Compound; Space group; Theory; Volume [Å³/atom]
Bi2TeI; R-3m; r2SCAN+D4; 38.2
K2Ni2CoF9; P3m1; r2SCAN; 12.7